Simulation summary

MACE-MPA-0 (machine-learned potential) run on ZrSnGeSiO8 (space group Imm2) (remark: doubtful: the cell and its end members may not have kept one structure) finished: energy of mixing from Sn2GeSiO8 and Zr2GeSiO8 in the Imm2 structure = 15.56 meV/atom
optB88-vdW run on η-AuSn4(001) (space group Ccce), 9.8 Å film finished: density of states within about 0.2 eV of the Fermi level = 0.422 states/eV per atom
LDA run on Y3BiCl12 (space group Im-3m) (remark: doubtful: the cell and its end members may not have kept one structure) finished: energy of mixing from BiCl3 and YCl3 in the Pm-3m structure = 13.88 meV/atom
GGA-PBEsol run on Zr2Ta3 (space group R-3m), neutral Ta vacancy defect (14-fold site), 35-atom cell, Zr-rich finished: formation energy = 2.55 eV
PBE+D3(BJ) run on Al2AsSb (space group R3m), neutral O interstitial, 28-atom cell, from the pure elements (remark: doubtful: it includes the strain energy of another functional's geometry) finished: formation energy = -1.86 eV
PET-OMAD-S (machine-learned potential) run on InGa5P2As4 (space group Pm), neutral Ga vacancy defect (site 3 of 5), 24-atom cell, from the pure elements finished: formation energy = 3.47 eV
PET-OMat-S (machine-learned potential) run on MoN (molybdenum mononitride) (space group I4/mmm), (110) facet, 4.0 Å film finished: surface energy = 1.54 J/m²
PBE+D3(BJ) run on Te2S (space group C2) finished: formation energy = -0.03 eV per atom
LDA run on B1 lead(II) sulfide(001), 17.7 Å film finished: computed band gap = 0.85 eV; vs lab value: bulk PbS (NaCl type, Fm-3m): band gap = 0.42 eV
vdW-DF-cx run on In2SbBi (space group P4mm), 2D sheet, 4 layers (remark: doubtful) finished: density of states within about 0.2 eV of the Fermi level = 0.253 states/eV per atom
r²SCAN run on Cu2SnS3 (dicopper tin trisulfide) (space group Cc), (010) facet, 5.6 Å film finished: work function = 4.96 eV
GGA-PBEsol run on MnCoNi2(110) (space group Pmmm), 8.1 Å film (remark: not the ground state; doubtful) finished: magnetic moment = 1.58 μB per atom
GGA-PBEsol run on NiPd (space group R-3m) finished: magnetic moment = 0.54 μB per atom
PET-OMat-S (machine-learned potential) run on rutile vanadium dioxide(001), 5.6 Å film finished: surface energy = 1.22 J/m²
LDA run on Sr2BN2Br (space group R-3m), neutral N vacancy, 24-atom cell finished: net spin moment of the cell = 0.911 μB, largest spin moment on one atom = 0.051 μB
GGA-PBE run on Pt3Pd3GeSi2 (space group Amm2), Cd substituting for Pd (11-fold site), 16.7% Cd finished: density of states within about 0.4 eV of the Fermi level = 0.188 states/eV per atom
GGA-PBE run on Ni2AlSb(100) (space group Pmn2_1), 5.8 Å film finished: surface energy = 1.19 J/m²
GGA-PBEsol run on GeSi2N4 (space group Pm), Sb substituting for Ge (site 2 of 2), 1 in 4 finished: lattice constant b = 2.980 Å, lattice constant c = 8.055 Å, mean distance from the doped site to its 4 nearest neighbours = 2.005 Å
GGA-PBEsol run on In2GaAlP4 (space group P3m1) finished: lattice constant a = 3.993 Å, lattice constant c = 13.18 Å
GGA-PBEsol run on InScN2 (space group P3m1), neutral In interstitial, 36-atom cell, from the pure elements finished: formation energy = 5.43 eV
LDA run on RuNiSi4 (space group P4/mmm), Ag substituting for Ru, 1 in 4 finished: density of states within about 0.4 eV of the Fermi level = 0.282 states/eV per atom
GGA-PBEsol run on ZrSnTe4 (space group P-3m1) finished: density of states within about 0.4 eV of the Fermi level = 0.430 states/eV per atom
PET-OMat-S (machine-learned potential) run on ZrSi2 (space group C2/c), Mo substituting for Zr, 1 in 10 finished: substitution energy = 1.70 eV
r²SCAN run on Hf2ZrSe3Te3 (space group Cm) finished: computed band gap = 0.00 eV
GGA-PBEsol run on In2AlP3 (space group P3m1), (11-20) surface, 4.1 Å film finished: surface energy = 0.62 J/m²
revPBE+D3(BJ) run on Rb3Bi(0001) (space group P6_3/mmc), 17.4 Å film (remark: doubtful: it includes the strain energy of another functional's geometry) finished: surface energy = 0.25 J/m²
HSE06@PBE run on Zn3SSeTe(010) (space group Cm), 4.1 Å film finished: electron affinity = 2.97 eV
PBE+D3(BJ) run on hcp Cu (space group P63/mmc), (0001) surface, 6.4 Å film finished: density of states within about 0.2 eV of the Fermi level = 0.345 states/eV per atom
GGA-PBE run on PtCuSn2, (10-10) slab, about 11 Å thick, with Si for the outermost Sn finished: work function = 4.68 eV
r²SCAN run on PdIn2 (space group I4/mmm) finished: lattice constant a = 3.681 Å, lattice constant c = 8.774 Å, density = 9.388 g/cm³, mean distance to the nearest neighbour = 2.869 Å, shortest distance between two atoms = 2.824 Å
PET-OMat-S (machine-learned potential) run on pyrite-type SiAs2 (space group Pa-3), neutral Si vacancy, 24-atom cell, As-rich finished: formation energy = 1.67 eV
MACE-MPA-0 (machine-learned potential) run on Ga3BNP3 (space group Amm2) finished: shear modulus (Hill average) = 36.23 GPa, Young's modulus (Hill average) = 91.79 GPa, Poisson's ratio (Hill average) = 0.267, Vickers hardness (empirical estimate) = 5.471 GPa, longitudinal speed of sound in a polycrystal = 5.184 km/s, transverse speed of sound in a polycrystal = 2.924 km/s